DFT results

Task: estimate the r²SCAN+U result for Sr2NdFe3O9 (P-3c1).
Answer: reaction energy for O2 evolution 1.21 eV per molecule and mass of O2 liberated in step 1 per unit mass of starting material 1.9 %